Within PBEsol, the (11$\bar{2}$0) face of PbVAsO$_{6}$ in #149 (film 10.0 angstroms in thickness) is found to have a calculated electronic band gap of 1.57 eV.
Within HISS, the (100) face of CsCdAs in #129 (film 11.5 angstroms in thickness) is found to have a calculated electronic band gap of 0.98 eV.